DFT results

## monoclinic Nb2O5 (100) grown on tetragonal CuInSe2 (101)
r²SCAN+rVV10 results
work of separation: 0.36 J/m²
shortest distance across: 2.21 Å
interface dipole: 0.01 eV